Formula  Space group  Functional  Result
Y5Ru2Sb  I4/mcm, #140  r2SCAN  Fermi-level density of states 0.82 per eV per atom
Na3SbO3  I-43m, #217  r2SCAN  energy offset between the first and second valence bands 0.00 eV
vlasovite (Na2ZrSi4O11)  C2/c, #15  r2SCAN  Zr-site V_zz 7.51 ×10²¹ V/m²; asymmetry parameter η of the Zr EFG tensor 0.43; absolute value of the nuclear quadrupole coupling constant of zirconium 32.0 MHz; maximum zirconium nuclear quadrupole resonance (NQR) frequency 9.27 MHz
Rb2BaPa2O7  I4/mmm, #139  r²SCAN shifted to the HSE06 gap  refractive index at 589 nm (E ⊥ c) 1.87; refractive index along the c axis at 589 nm 1.92
Ba12In3O4  Im-3  r²SCAN+rVV10  bare Drude plasma energy 1.71 eV; lowest plasmon energy 5.99 eV; percentage of solar radiation absorbed by an opaque slab 58 %; light transmittance τ_v of a 10 nm layer 45 %; mean interband ε″ (800–2500 nm) 18
TlBi3O4I2  Amm2, #38  r2SCAN  distance between the nearest bismuth and oxygen atoms 2.21 Å; distance between the nearest thallium and oxygen atoms 2.73 Å; distance between the nearest bismuth and iodine atoms 3.50 Å; distance between the nearest thallium and iodine atoms 3.57 Å
CaCoP2O7  P21/c, #14  r²SCAN+U shifted to the HSE06 gap  lowest photon energy with direct absorption coefficient α_dir ≥ 1 μm⁻¹ 5.04 eV; theoretical absorption onset relative to the band gap 0.03 eV; lowest photon energy with direct absorption coefficient α_dir ≥ 10 μm⁻¹ 6.87 eV; absorption coefficient at 589 nm from direct transitions 0.00 per μm; ideal solar cell efficiency for a 0.5 μm thick absorber with direct absorption only 0.0 %
AlBr3  C2/m, #12  r²SCAN+rVV10  CBM effective mass 0.93 m_0